amorphous Si4O5N2, reaction Si-O + NH3 → Si-NH2 + H-O of one molecule with one Si-O bond, at one 1.61 Å bond picked as typical, with the attacked Si bonded to 3 O and 1 N, and the leaving O to 2 Si at an angle of 131° to the bond by r2SCAN on r2SCAN+rVV10 geometries (remark: not checked against measurements; a learned potential made the glass) -> energy of the pre-reaction complex relative to the gas-phase molecule and the bare glass 0.33 eV